When beta-selenious anhydride is calculated with HSE06, the calculated largest energy gap near the Fermi level is 5.182 eV and the calculated gap between the highest occupied and lowest unoccupied levels is 5.182 eV.

When Cd substituting for Mn in H2MnPCO6 (C2/m) (1 in 4) is calculated with r²SCAN, the calculated largest energy gap near the Fermi level is 2.438 eV and the calculated gap between the highest occupied and lowest unoccupied levels is 2.438 eV.